HSE06 predicts that Al2Ga3N3P2(11-20) in R3m, no. 160 (film thickness 6.8 Å) has an ionization potential of 5.56 eV.